DFT results

1. orthorhombic phosphorus trifluoride (P212121, No. 19): r2SCAN+rVV10 net magnetic moment μ 0.0 μB per atom